* Fe2Co3 (I4/mmm), (001) surface, 21.3 Å film: PW91 average DOS within approximately ±0.2 eV of the Fermi level 0.665 states/eV per atom, spin polarization around the Fermi energy -57.92 %, largest single-site spin moment (m_max) 2.790 μB
* SnGeSe4 (P2/m): optB86b-vdW (remark: doubtful) average DOS within approximately ±0.2 eV of the Fermi level 0.154 states/eV per atom